Calculated properties

We ran r2SCAN on Hf2 Mg2 Pd1 (No. 139) and found that its electronic density of states near the Fermi level (within about 0.2 eV) is 0.958 states/eV per atom.
We ran r2SCAN on Rh1 V1 (No. 10) (+2% biaxial strain in the (001) plane, other dimensions held) and found that its electronic density of states near the Fermi level (within about 0.2 eV) is 0.739 states/eV per atom, its strain-induced change in total energy is 18.42 meV/atom and its direction-averaged in-plane stress σ_ip (positive for tension) is 10.34 GPa.
We ran PBEsol on La2 Ni1 Zn1 (No. 225) and found that its electronic density of states near the Fermi level (within about 0.2 eV) is 0.928 states/eV per atom, its avg. Fermi velocity v_F is 3.822 10⁵ m/s, its Voigt–Reuss–Hill shear modulus is 15.53 GPa, its VRH Young's modulus is 42.96 GPa, its second-order elastic constant C11 is 84.64 GPa and its second-order elastic constant C12 is 49.71 GPa.
When orthorhombic NiGe (Pnma) (-2% biaxial strain in the (001) plane) is calculated with LDA, the electronic density of states near the Fermi level (within about 0.2 eV) is 0.360 states/eV per atom.
When Hf1 In4 W1 (No. 216) is calculated with PBEsol, the electronic density of states near the Fermi level (within about 0.2 eV) is 0.809 states/eV per atom.
When In1 Sc2 Zr1 (No. 123) (+2% biaxial strain in the (001) plane) is calculated with LDA, the electronic density of states near the Fermi level (within about 0.2 eV) is 1.002 states/eV per atom, the avg. Fermi velocity v_F is 2.924 10⁵ m/s, the strain-induced change in total energy is 2.802 meV/atom and the direction-averaged in-plane stress σ_ip (positive for tension) is 1.261 GPa.
We ran HSE06 on Ca3 Ge4 Sr1 (No. 8) (-1% uniaxial strain along [100]) and found that its electronic density of states near the Fermi level (within about 0.2 eV) is 0.317 states/eV per atom, its strain-induced change in total energy is 0.575 meV/atom and its tension-positive uniaxial stress is -0.722 GPa.
When NbWSe4 (Cm) is calculated with rev-vdW-DF2, the electronic density of states near the Fermi level (within about 0.2 eV) is 0.431 states/eV per atom.
When titanium (Ti) (No. 72) is calculated with rev-vdW-DF2, the electronic density of states near the Fermi level (within about 0.2 eV) is 1.188 states/eV per atom.
We ran PBEsol on NbIr (P4/mmm) and found that its electronic density of states near the Fermi level (within about 0.2 eV) is 0.804 states/eV per atom and its avg. Fermi velocity v_F is 6.222 10⁵ m/s.
When As2 In3 N1 (No. 156) (+2% biaxial strain in the (10-10) plane, other dimensions held) is calculated with optB88-vdW, the electronic density of states near the Fermi level (within about 0.2 eV) is 0.142 states/eV per atom.
When Ag1 Ba1 Ga1 Zn2 (No. 44) (at 3 GPa) is calculated with r2SCAN, the electronic density of states near the Fermi level (within about 0.2 eV) is 0.410 states/eV per atom.
When Ge1 Hf2 N1 (No. 194) is calculated with PBEsol, the electronic density of states near the Fermi level (within about 0.2 eV) is 0.350 states/eV per atom, the Voigt–Reuss–Hill shear modulus is 95.29 GPa, the VRH Young's modulus is 243.4 GPa, the second-order elastic constant C11 is 274.1 GPa, the second-order elastic constant C12 is 108.0 GPa and the second-order elastic constant C13 is 147.4 GPa.
We ran r2SCAN on LaCo2Ag (P4/mmm) (remark: doubtful: the cells may be in different spin or electronic states, so their differences needn't come from the stated change) and found that its electronic density of states near the Fermi level (within about 0.2 eV) is 0.674 states/eV per atom, its spin polarization near the Fermi level is -77.13 % and its maximum site-projected spin moment is 1.189 μB.
When Ba2 Ga4 In1 Mg1 Zn2 (No. 21) (-1.5% biaxial strain in the (001) plane) is calculated with PBEsol+D3(BJ) (remark: doubtful), the electronic density of states near the Fermi level (within about 0.2 eV) is 0.424 states/eV per atom.
When ScZr2MgN (P4/mmm) is calculated with SG4, the electronic density of states near the Fermi level (within about 0.2 eV) is 0.471 states/eV per atom, the Voigt–Reuss–Hill shear modulus is 82.93 GPa, the VRH Young's modulus is 202.9 GPa, the second-order elastic constant C11 is 257.0 GPa, the second-order elastic constant C12 is 73.48 GPa and the second-order elastic constant C13 is 60.68 GPa.
We ran LDA on Hf1 Mn1 N2 (No. 156) (on the lattice of ZnHfN2) (remark: doubtful: the cell isn't fully relaxed) and found that its electronic density of states near the Fermi level (within about 0.2 eV) is 0.714 states/eV per atom, its avg. Fermi velocity v_F is 2.431 10⁵ m/s, its spin polarization near the Fermi level is -22.21 % and its maximum site-projected spin moment is 1.045 μB.
We ran rSCAN on Sb1 Sc2 Te1 (No. 187) (on the lattice of Sc2SbSe) and found that its electronic density of states near the Fermi level (within about 0.2 eV) is 0.452 states/eV per atom and its avg. Fermi velocity v_F is 4.761 10⁵ m/s.
When Ni1 Rh1 W2 (No. 25) is calculated with PBEsol, the electronic density of states near the Fermi level (within about 0.2 eV) is 0.663 states/eV per atom, the avg. Fermi velocity v_F is 4.355 10⁵ m/s, the Voigt–Reuss–Hill shear modulus is 133.8 GPa, the VRH Young's modulus is 349.8 GPa, the free-carrier plasma energy averaged over all directions is 5.545 eV and the product of resistivity and electron mean free path, averaged over directions is 8.306 10⁻¹⁶ Ω m².
When Ca1 Ir1 La2 (No. 160) (at 2 GPa) is calculated with r2SCAN, the electronic density of states near the Fermi level (within about 0.2 eV) is 1.029 states/eV per atom and the avg. Fermi velocity v_F is 3.127 10⁵ m/s.
When Al1 Ba1 Ca2 (No. 123) (on the lattice of BaCa2Mg) is calculated with PBEsol (remark: doubtful), the electronic density of states near the Fermi level (within about 0.2 eV) is 1.212 states/eV per atom.
We ran r2SCAN on C2 Ta1 Ti3 (No. 6) (on the lattice of HfTi3C2) and found that its electronic density of states near the Fermi level (within about 0.2 eV) is 0.732 states/eV per atom, its free-carrier plasma energy averaged over all directions is 3.898 eV and its product of resistivity and electron mean free path, averaged over directions is 10.98 10⁻¹⁶ Ω m².
We ran HSE12s on aluminum monoselenide (AlSe) (No. 194) and found that its electronic density of states near the Fermi level (within about 0.2 eV) is 0.445 states/eV per atom and its avg. Fermi velocity v_F is 6.661 10⁵ m/s.
When MoPt2-type VPt2 is calculated with r2SCAN+SOC, the electronic density of states near the Fermi level (within about 0.2 eV) is 0.669 states/eV per atom.